Task: estimate the HSE06 result for the MgPd8 (100) surface in I4/mmm, tetragonal (4.1 Å film).
Answer: calculated energy band gap 0.00 eV

Q: What does rVV10 give for a neutral missing S atom (v_S) (next to 2 Mo and 1 Ti) in TiMo3S6Se2 in Pmm2, orthorhombic (24-atom cell, from the pure elements)?
A: The formation energy E_f is 2.37 eV.

Q: What does rVV10 give for a neutral missing Te atom (v_Te) (site 7 of 7) in ScGeSb3Te7 in P3m1, trigonal (36-atom cell, from the pure elements)?
A: The formation energy E_f is 1.56 eV.

Task: estimate the HSE06 result for the Ca2Pt2In (010) surface in C2/c, monoclinic (11.3 Å film).
Answer: calculated energy band gap 0.00 eV

Q: What does WC give for Al substituting for Si in Co3Si2 in P-3m1 (1 in 12)?
A: The DOS near E_F (about ±0.4 eV) is 0.628 states/eV per atom.

Q: What does PBEsol+D3(BJ) give for the α-cristobalite GeO2 (100) surface (12.5 Å film)?
A: The CBM depth below vacuum is 4.75 eV.

Task: estimate the PBEsol result for VMoP2 in P-3m1, trigonal.
Answer: lowest optical phonon frequency at Γ (imaginary shown as negative) 227.7 1/cm

Task: estimate the r²SCAN result for Ag8Al3 in C2/m.
Answer: mean atomic volume 16.6 Å³/atom

Task: estimate the EAM (force field) result for TiCoNi4Al4 in Cm, monoclinic.
Answer: lowest optical phonon frequency at Γ (imaginary shown as negative) 70.56 1/cm

Task: estimate the r²SCAN result for a neutral Yb vacancy in YbRu2P2 in I4/mmm (25-atom cell, from the pure elements) (remark: doubtful).
Answer: formation energy E_f 3.41 eV

Task: estimate the GFN1-xTB (tight binding) result for a neutral Si antisite on the C site (Si_C) in Ge10Si5C in Pm, monoclinic (64-atom cell).
Answer: DOS near E_F (about ±0.4 eV) 0.117 states/eV per atom

Task: estimate the optB88-vdW result for the Ta3V3Rh2 (10-10) surface in R32, rhombohedral (10.0 Å film).
Answer: work function φ 3.85 eV